First-principles data

- CaAlGeF in P4/nmm, #129: r²SCAN + spin-orbit coupling r2SCAN gap with the coupling 0.16 eV
- K3SbSe3 in P2_13, #198: r²SCAN + spin-orbit coupling r2SCAN gap with the coupling 2.56 eV
- Na4CP2O7·2H2O in P-4, #81: r²SCAN + spin-orbit coupling r2SCAN gap with the coupling 2.54 eV
- NaAcCl4 in I4_1/amd, #141: r²SCAN + spin-orbit coupling r2SCAN gap with the coupling 5.07 eV
- KCOF3 (potassium trifluoromethanolate) in P2_1/c, #14: r²SCAN + spin-orbit coupling r2SCAN gap with the coupling 7.46 eV
- C4H7CdN3O6S in P-1, #2: r²SCAN + spin-orbit coupling r2SCAN gap with the coupling 3.25 eV
- BiCuO3 in P2_1/c, #14: r²SCAN + spin-orbit coupling r2SCAN gap with the coupling 0.64 eV
- BiMoO4Br in C2/m, #12: r²SCAN + spin-orbit coupling r2SCAN gap with the coupling 2.53 eV
- Sc2Ti2O5Se2 in I4/mmm, #139: r²SCAN + spin-orbit coupling r2SCAN gap with the coupling 0.47 eV
- NbCl4F in P-1: r²SCAN + spin-orbit coupling r2SCAN gap with the coupling 2.85 eV
- SrAgBiTe3 in P2_1/m, #11: r²SCAN + spin-orbit coupling r2SCAN gap with the coupling 0.30 eV
- KHS2O7 (potassium hydrogen pyrosulfate) in P2_1/c, #14: r²SCAN + spin-orbit coupling r2SCAN gap with the coupling 6.33 eV
- Sr2P7Br in P2_1/m, #11: r²SCAN + spin-orbit coupling r2SCAN gap with the coupling 1.72 eV
- Tl2BaThSe4 in P2/m, #10: r²SCAN + spin-orbit coupling r2SCAN gap with the coupling 1.39 eV
- C15H13Cl4N3Zn in Imm2: r²SCAN + spin-orbit coupling r2SCAN gap with the coupling 2.39 eV
- RbVS3 in Cmc2_1, #36: r²SCAN + spin-orbit coupling r2SCAN gap with the coupling 0.78 eV
- Cs2AgTaS4 in Fddd, #70: r²SCAN + spin-orbit coupling r2SCAN gap with the coupling 2.83 eV
- C5H8O4 in C2/c, #15: r²SCAN + spin-orbit coupling r2SCAN gap with the coupling 5.52 eV
- RbKSb2O4 in C2: r²SCAN + spin-orbit coupling r2SCAN gap with the coupling 2.45 eV
- K2O2 in Cmce: r²SCAN + spin-orbit coupling r2SCAN gap with the coupling 2.95 eV
- Rb2Cu2CdCl6 in C2/m, #12: r²SCAN + spin-orbit coupling r2SCAN gap with the coupling 1.40 eV
- TlSe-type thallium indium sulfide: r²SCAN + spin-orbit coupling r2SCAN gap with the coupling 0.94 eV [experimental value: TlInS2 (C2/c): band gap = 2.2 eV (indirect)]
- NbOI2Cl in C2, #5: r²SCAN + spin-orbit coupling r2SCAN gap with the coupling 1.20 eV
- CeS2Br2 in C2/m, #12: r²SCAN + spin-orbit coupling r2SCAN gap with the coupling 0.68 eV